Computed values

Calculations on the reaction Ru(Me-amd)2(CO)2* → Ru(Me-amd)2(CO)* + CO* on Ru(0001) precovered with 5.7 NH per nm² (1.59 nm² cell, Me-amd: N,N'-dimethylacetamidinate) with rev-vdW-DF2 yield a Ru–C distance in the transition state, breaking bond of 2.61 Å, a ν_imag of the transition state (magnitude, slab frozen) of 218 cm-1, a net atomic Bader charges summed over the adsorbate in the transition state of -1.22 e and a ZPE(TS) − ZPE(reactant state) of -0.04 eV. With rev-vdW-DF2, we obtain for the reaction Ru(EtCp)* → Ru* + (EtCp)* on Al/Ru-terminated RuAl(110) (remark: DFT didn't follow the whole path) a Ru–C distance in the transition state, breaking bond of 2.27 Å, a ν_imag of the transition state (magnitude, slab frozen) of 64 cm-1, a net atomic Bader charges summed over the adsorbate in the transition state of -0.76 e and a ZPE(TS) − ZPE(reactant state) of -0.06 eV.